CdZn$_3$Sn$_2$O$_8$ [No. 166], V$_{Sn}$[0], 28 atoms/cell by HSE03 -> net magnetic moment of the simulation cell (spin only) 4 μB, largest atomic spin magnetic moment 0.829 μB
ScZn$_2$BiO$_6$ [No. 146], In$_{Zn}$ (site 2 of 2), substitution level 1/8 by vdW-DF-cx (remark: doubtful) -> net magnetic moment of the simulation cell (spin only) 0.000 μB, largest atomic spin magnetic moment 0.000 μB
In$_4$TeSe$_2$S [No. 6], Sn$_{In}$ (site 4 of 8), substitution level 1/16 by LDA (remark: doubtful) -> net magnetic moment of the simulation cell (spin only) 0.409 μB, largest atomic spin magnetic moment 0.072 μB
Tl4PbTe3 [I4/mcm], Sb substituting for Te (10-fold site), 16.7% Sb by r²SCAN (remark: doubtful: the moment doesn't fit the electron count, so bands are partly filled on this k-mesh) -> net magnetic moment of the simulation cell (spin only) 0.844 μB, largest atomic spin magnetic moment 0.330 μB
Cd$_2$ZnS$_3$ [No. 8], P$_{S}$ (site 5 of 6), substitution level 1/18 by vdW-DF-cx (remark: doubtful) -> net magnetic moment of the simulation cell (spin only) 0.493 μB, largest atomic spin magnetic moment 0.200 μB
BaPdS$_2$ [No. 63], Sb$_{S}$, substitution level 1/16 by B3PW91 -> net magnetic moment of the simulation cell (spin only) 1 μB, largest atomic spin magnetic moment 0.474 μB
Fr2TlRhF6 [Fm-3m], Mg substituting for Tl, 1 in 4 by GGA-PBEsol -> net magnetic moment of the simulation cell (spin only) 1 μB, largest atomic spin magnetic moment 0.233 μB
IrCoNiAl$_3$ [No. 156], Ru$_{Ni}$, substitution level 1/6 by r²SCAN (remark: doubtful) -> net magnetic moment of the simulation cell (spin only) 6.918 μB
H$_3$GaNF$_3$ [No. 5], Zn$_{Ga}$, substitution level 1/6 by GGA-PBEsol (remark: doubtful: it relaxed to a cell whose proportions differ from the given one's by over 8%) -> net magnetic moment of the simulation cell (spin only) 1 μB, largest atomic spin magnetic moment 0.210 μB
MgPdCuO$_4$ [No. 74], Au$_{Cu}$, substitution level 1/4 by r²SCAN (remark: doubtful: the moment doesn't fit the electron count, so bands are partly filled on this k-mesh) -> net magnetic moment of the simulation cell (spin only) 2.566 μB, largest atomic spin magnetic moment 0.672 μB
Sn$_2$TiO$_4$ [No. 135], As$_{O}$ (next to 1 Sn and 2 Ti), substitution level 1/16 by r²SCAN -> net magnetic moment of the simulation cell (spin only) 1 μB, largest atomic spin magnetic moment 0.267 μB
Ruddlesden-Popper Ba2ZrO4 [I4/mmm], Ir substituting for Zr, 1 in 5 by LDA -> net magnetic moment of the simulation cell (spin only) 1 μB, largest atomic spin magnetic moment 0.550 μB
cubic ZrV$_2$O$_7$ [No. 205], Ir$_{Zr}$, substitution level 1/4 by optB88-vdW -> net magnetic moment of the simulation cell (spin only) 1 μB, largest atomic spin magnetic moment 0.497 μB
KNaSmTaO5 [P4/nmm], Ag substituting for Na, 1 in 4 by GGA-PBEsol -> net magnetic moment of the simulation cell (spin only) 20 μB, largest atomic spin magnetic moment 5.000 μB
SrCa$_2$WN$_4$ [No. 31], Ag$_{Sr}$, substitution level 1/4 by mTASK -> net magnetic moment of the simulation cell (spin only) 1 μB, largest atomic spin magnetic moment 0.254 μB
Mg2Cd2Se3Te [R3m], neutral Cd vacancy (next to 4 Se), 32-atom cell by r²SCAN (remark: doubtful: the moment doesn't fit the electron count, so bands are partly filled on this k-mesh) -> net magnetic moment of the simulation cell (spin only) 0.972 μB, largest atomic spin magnetic moment 0.223 μB